Simulation summary

compound  functional  conduction band offset Ec(Si0.625Ge0.375) − Ec(Si0.875Ge0.125) [eV]  valence band offset Ev(Si0.875Ge0.125) − Ev(Si0.625Ge0.375) [eV]  calculated band gap Eg of Si0.875Ge0.125 [eV]  calculated band gap Eg of Si0.625Ge0.375 [eV]
Si1−xGex (x = 0.125)/Si1−xGex (x = 0.375) interface (substrate: Si(001))  HSE06+SOC  0.093  -0.259  1.022  0.856